* diamond cubic Si (space group Fd-3m), Ga on Si's site next to interstitial C, charge 0, C2v symmetry, local vibrational mode: the 2nd highest of 2, mainly a stretch of Ga-C: PBEsol at r²SCAN's lattice harmonic vibrational frequency (64-site supercell, single k-point) 637 1/cm